HLE16 predicts that LiH4PCO3 (space group P21/c) has a calculated energy band gap of 7.83 eV.

DFT-HSE06 gives SrZnSi (space group P-6m2) (on the lattice of LaZnSi) a calculated energy band gap of 0.00 eV.

DFT-HSE06 predicts that TiNb5Al2 (space group P-4m2) has a calculated energy band gap of 0.00 eV.

evGW@r²SCAN predicts that Cu2HgSiSSe3 (space group Cm) has a calculated energy band gap of 0.56 eV.